DFT results

At the LAK + Boltzmann transport level, F/Rh(111) (fcc) with one F adatom per cell (simulation cell covering 100 Å² of surface) (remark: the same calculation in r2SCAN missed its lab check) shows a diffuse scattering fraction 1 - p (0 for specular scattering) of 0.777, an excess resistivity × film thickness per surface, thick-film limit of 4.02 μΩ cm nm, a cross section for diffuse scattering per defect of 12.3 Å² and an increase in ρt over the clean surface, normalized to 1 defect per nm² of 0.64 μΩ cm nm.
At the HSE06 (partly with r2SCAN force constants) + T-matrix and Boltzmann transport level, the Au_Ga defect in rhombohedral indium gallium zinc oxide [R3m] (ordered structure, neutral charge state, defect concentration 1×10²⁰ cm⁻³) (remark: the same calculation in r2SCAN missed its lab check; the real, disordered material conducts heat much less well) shows a mean phonon-defect scattering rate at 0.5 THz (force-constant perturbation only) of 0.013 ns⁻¹, a mean phonon-defect scattering rate at 1 THz (force-constant perturbation only) of 0.20 ns⁻¹, a mean phonon-defect scattering rate at 1.5 THz (force-constant perturbation only) of 1.1 ns⁻¹, a mean phonon-defect scattering rate at 2 THz (force-constant perturbation only) of 6.5 ns⁻¹, a mean phonon-defect scattering rate at 3 THz (force-constant perturbation only) of 50 ns⁻¹ and a mean phonon-defect scattering rate at 4 THz (force-constant perturbation only) of 44 ns⁻¹.
At the CCSD(T)//ωB97X-D3(BJ) level, gaseous Cu(NHMe) (name: (methylamido)copper) (remark: not checked against measurements) shows an IE_v of 7.62 eV, an adiabatic IE of 7.25 eV, a VEA of 0.68 eV, an adiabatic EA of 0.71 eV and a VDE of the anion of 0.80 eV.
According to a collision-limit estimate on PBE0-D3(BJ), the gas-phase reaction Sr(Me-amd)2 → Sr(Me-amd) + Me-amd (Me-amd: N,N'-dimethylacetamidinato) (remark: not checked against measurements) has a log10 of the upper limit to the high-pressure-limit rate constant (s⁻¹) at 200 °C of -21.7, a log10 of the upper limit to the high-pressure-limit rate constant (s⁻¹) at 300 °C of -14.4 and a log10 of the upper limit to the high-pressure-limit rate constant (s⁻¹) at 400 °C of -9.2.
According to LAK on r2SCAN geometries, an O vacancy holding two H (charge +1; as H2; the missing O was bonded to 1 In and 2 Ga; nearest metals Ga at 1.9 Å, Ga at 2.2 Å, In at 2.4 Å, Ga at 3.3 Å and Ga at 3.6 Å) in amorphous In-Ga mixed oxide with a molar In-to-Ga ratio of 1:5 (remark: not checked against measurements; a learned potential made the glass; this form is never the stable one in HSE06) has a standard deviation of the full EPR spectrum due to In, Ga and H hyperfine splittings of 59.6 mT, an RMS field spread σ_B of the whole In, Ga and H EPR hyperfine pattern about its center of gravity (largest single-nucleus contribution excluded) of 25.0 mT and a spin participation number divided by the number of atoms in the cell (N ≈ 180) of 0.045.
According to r2SCAN+rVV10, HCl adsorbed on GaN(0001), with OH on three in four of the top Ga atoms and H2O on the rest (coverage 0.95 per nm², intact) (remark: the slab has an unscreened polarization field; the surface is metastable, as it has a lower form; at best metastable, as a reacted form is lower in r2SCAN+rVV10) has a shortest hydrogen bond donated by the adsorbate's Cl-H group, H···O distance of 1.46 Å and a maximum adsorption-induced Cl–H bond length change of 0.108 Å.
According to B2GP-PLYP-D3(BJ)//ωB97X-D3(BJ), the gas-phase dissociative electron attachment e⁻ + IrCp(chd) → IrCp⁻ + chd (chd: 1,3-cyclohexadiene) (remark: not checked against measurements) has an E_th (thermochemical, 0 K) of 4.07 eV.
At the B2GP-PLYP-D3(BJ)//ωB97X-D3(BJ) level, the gas-phase dissociative ionization e⁻ + GeCl3(NHMe) → GeCl3 + NHMe⁺ (rearranged) + 2 e⁻ (remark: not checked against measurements) shows an E_th (thermochemical, 0 K) of 9.31 eV.
At the rev-vdW-DF2 level, an ordered monolayer of the carboxylic acid C19H38O2 (R-COOH → RCOO* + ½ H2, R = octadecyl) on Au(111) (clean surface) (remark: this kind of calculation missed its lab check; without the herringbone reconstruction) shows a grafting density σ with minimum energy per molecule (σ = 3.92, 4.58 or 5.49) of 5.49 molecules/nm².
According to rev-vdW-DF2, CH4 adsorbed on Si-terminated TiSi2(111) (Strukturbericht C54) has a ZPE change on adsorption of 0.02 eV, a net atoms-in-molecules (AIM) charge of the adsorbate of -0.02 e, an adsorbate-induced work function change, one adsorbate per 1.36 nm² of -0.02 eV and a wavenumber of the stiffest harmonic adsorbate mode of 3057 cm⁻¹.
At the r2SCAN meta-GGA level, Ta hopping between interstitial positions in diamond-cubic germanium (path: the lowest for long-range travel, charge +1) (remark: this method missed its lab check) shows a lowest principal value of the elastic dipole difference, saddle point minus orientation-averaged ground state (positive = expansive) of 3.2 eV, a middle principal value of the elastic dipole difference between the transition state and the orientational average of the ground state, positive for expansion of 5.9 eV and a largest principal value of the saddle-point elastic dipole tensor relative to the orientationally averaged ground-state dipole tensor (positive for lattice expansion) of 12.7 eV.
At the DD-PBE0 on HSE06 geometries level, the N_O defect in sinoite (disilicon dinitride oxide) (charge +1, spin 1, about Cs symmetry, nucleus: Si with 1 O at 1.62 Å and 3 N at 1.71 to 1.74 Å, 3.57 Å from the atom with the most spin, mean of 2 alike) (remark: HSE06, which gave the structure, may spread the hole too far; the isotropic part lacks core polarization) shows a ²⁹Si Fermi contact term of 1.66 MHz and a ²⁹Si dipolar hyperfine coupling T (A∥ = a_iso + 2T) of -0.27 MHz.
According to optB86b-vdW, 5L MoS2 (AbA BcB AbA CaC AbA) (bottom-up stacking notation, uppercase anions) (remark: not checked against measurements) has a difference in mean electrostatic potential at the atomic sites (layer 2 minus layer 1, counted from the bottom) of -48.8 mV, a difference in mean electrostatic potential at the atomic sites (layer 3 minus layer 2, counted from the bottom) of 58.0 mV, a difference in mean electrostatic potential at the atomic sites (layer 4 minus layer 3, counted from the bottom) of 58.3 mV and a difference in mean electrostatic potential at the atomic sites (layer 5 minus layer 4, counted from the bottom) of -65.6 mV.
At the ωB97M-V/SMD//B3LYP-D4 with no outer waters level, [PtCl4]2- in aqueous media (square planar, S = 0) shows an E(HOMO) of -8.324 eV, an orbital energy of the possibly diffuse LUMO of 0.495 eV, a continuum-model energy of solvation of -717.4 kJ/mol and a dipole moment in the center-of-mass frame of 0.00 D.
At the DFT (PBEsol) level, N solute at the (11-21)[1-100] symmetrical tilt grain boundary in hcp Ru (1 solute atom per 0.84 nm²) (remark: only its sign in r2SCAN was checked against measurements) shows a Rice-Wang ΔW_sep per solute, most favorable free-surface site on either side of the fracture (< 0 embrittling) of -2.17 eV.
At the r2SCAN meta-GGA level, TaAl3 [I4/mmm] (D022 structure, in tension along [001], other stresses relaxed) shows an energy relative to the unstrained structure at 15% tensile strain of 242.4 meV/atom.
According to PBEsol on rescaled r2SCAN geometries, oxygen trapped by the rhodium vacancy in cubic rhodium aluminide [Pm-3m] (O with 4 Al and 1 Rh neighbors, incl. vacancy formation, μ_O from H2O with H2 released, μ_Rh from pure Rh) (remark: not checked against measurements) has a heat of solution without zero-point correction of 2.41 eV and a heat of solution with the ZPE correction calculated in r2SCAN of 2.17 eV.
At the r2SCAN+rVV10 level, a vacuum-separated HfO2 (001) slab containing 6 cation planes and constructed from the non-centrosymmetric orthorhombic structure (space group Pca2_1) (polar axis c, 1×2 cell, with 2 × (OH⁻ added on the positive face and H⁺ added on the negative face), doped with 1 Al for Hf and 1 F for O per 52 Å² cell, dopants in the outermost cation layer at the polarization's negative face) (remark: this method missed its lab check) shows a solute segregation energy E_segr from the film's mid-thickness (negative for favourable segregation) of -1.666 eV per Al.
At the r2SCAN with semicore states level, an O atom (bonded to 2 In and 1 Zn at 1.91 to 2.26 Å) in amorphous In-Ga-Zn oxide (In:Ga:Zn = 1:1:2) (defect-free, quenched sample 1) (remark: such values missed their lab check; a learned potential made the glass) shows a NQCC C_Q for ¹⁷O of 3.69 MHz.
According to r2SCAN-D4//ωB97X-D3(BJ), the gas-phase dissociative ionization e⁻ + InMe(SMe) → In(SMe)⁺ + CH3 + 2 e⁻ (remark: not checked against measurements) has an E_th (thermochemical, 0 K) of 8.70 eV.
According to r2SCAN meta-GGA, interstitial H in alpha-Al2O3 [R-3c] (charge +1) has a d(H–O) to the closest O atom of 1.00 Å, a spring constant for stretching between hydrogen and the closest oxygen atom of 32.5 eV/Å², a H–O distance to the 2nd nearest O atom of 1.70 Å, a k_stretch(H–O) for the 2nd closest O atom to H of -2.0 eV/Å², a d(H–Al) to the closest Al atom of 2.02 Å and a spring constant for stretching between hydrogen and the closest aluminum atom of 3.7 eV/Å².
At the r2SCAN + spin-orbit coupling + Boltzmann transport with a constant relaxation time level, orthorhombic tungsten diphosphide (structure optimized with r2SCAN, axes chosen so that b > c > a) (remark: the same calculation in r2SCAN missed its lab check on Hall coefficients for a constant mean free path; a component's sign depends on the scattering that is assumed; so anisotropic that a polycrystal's value can lie far from the mean) shows an ordinary Hall effect (OHE) coefficient in a weak a-axis magnetic field at 295 K (negative for electrons) of -17.2 ×10⁻¹⁰ m³/C, a weak-field ordinary Hall coefficient at 295 K with the magnetic field along the b axis of -9.59 ×10⁻¹⁰ m³/C, an ordinary part of the weak-field Hall coefficient at 295 K for H//c (R_H < 0 if electron-like) of -27.9 ×10⁻¹⁰ m³/C and an ordinary Hall coefficient R_0 in the weak-field limit at 295 K, averaged over directions (negative for electron-like carriers) of -18.2 ×10⁻¹⁰ m³/C.
At the HSE06 hybrid DFT level, near-interfacial H_i defect in an a-Al2O3/a-In3GaZn2O8 stack (0.2 Å inside a-Al2O3 from interface 2, coordinated by 1 O (q = +1) or 1 Ga (q = -1), E_F = E_V of a-In3GaZn2O8, H2 molecule reference) (remark: one site in one model; the H stays a proton, with its electrons on the stack's own atoms; not checked against measurements) shows a ΔE_f, charge state 0 of 1.51 eV.
According to rev-vdW-DF2, an ordered monolayer of the alcohol C4H10O (R-OH → RO* + ½ H2, R = butyl) on Co(0001) (clean surface) (2-molecule cell, 5.44 molecules/nm²) (remark: this kind of calculation missed its lab check; such changes were mostly too negative) has a work-function modification Δϕ due to the coating of -2.03 eV.